Simulation summary

When In2SeS (space group P-6m2) is calculated with PBE+D4, the energy of formation is -0.53 eV/atom. When cubic RbKPtI$_6$ (space group F$\bar{4}$3m, No. 216) is calculated with PW91, the energy of formation is -0.92 eV/atom. We ran SevenNet-l3i5 (machine-learned potential) on rhombohedral TiZr$_2$Al (space group R$\bar{3}$m, No. 166) and found that its energy of formation is -0.18 eV/atom. When Pt2Co2SiGe3 (space group Pm) is calculated with revTPSS, the energy of formation is -0.50 eV/atom. Experiment gives CdS (hexagonal, P63mc) a formation enthalpy of -161.9 kJ/mol. When hexagonal cadmium monosulfide (space group P6$_3$mc, No. 186) is calculated with PBE+D3 (remark: doubtful: it includes the strain energy of another functional's geometry), the energy of formation is -0.75 eV/atom. When TiMoCu6 (space group Pmm2) is calculated with r2SCAN meta-GGA, the energy of formation is 0.11 eV/atom. When tetragonal EuSnO$_2$S (space group P4/mmm, No. 123) is calculated with DFT (PBEsol), the energy of formation is -1.70 eV/atom. We ran MACE-MPA-0 (machine-learned potential) on hexagonal V$_3$Te$_4$ (space group P6$_3$/m, No. 176) (remark: doubtful: it relaxed to a cell whose proportions differ from the given one's by over 8%) and found that its energy of formation is -0.32 eV/atom. Experimentally, BN (hexagonal, P63/mmc) has a formation enthalpy of -60.2 kcal/mol, or -1.31 eV/atom (298 K, fluorine combustion calorimetry). When hexagonal boron nitride (space group P$\bar{6}$m2, No. 187) is calculated with MACE-MPA-0 (machine-learned potential) (remark: doubtful: it includes the strain energy of another functional's geometry), the energy of formation is -1.33 eV/atom. When rhombohedral HfSn$_3$Te$_8$ (space group R$\bar{3}$m, No. 166) is calculated with WC, the energy of formation is -0.26 eV/atom. We ran SevenNet-l3i5 (machine-learned potential) on tetragonal VWN$_2$ (space group P4/mmm, No. 123) and found that its energy of formation is -0.45 eV/atom. In experiments on AuAl (β), the formation enthalpy is -77.4 kJ/mol. When monoclinic AuAl (space group P2$_1$/m, No. 11) is calculated with PBE+D4 (remark: doubtful: it includes the strain energy of another functional's geometry), the energy of formation is -0.37 eV/atom.